Computed values

loss of H⁺ from [Pb(C6H5O2)(H2O)2]⁺ to give [Pb(C6H4O2)(H2O)2] in water, ligand, in any protonation state: catecholate
functional: r2SCAN-D4/SMD//B3LYP-D4 with no outer waters and a literature proton hydration energy
remark: the same calculation in ωB97M-V/SMD missed its lab check; the method's mean absolute error on like measurements is 4.0 log units
pK_a at 25 °C: 3.1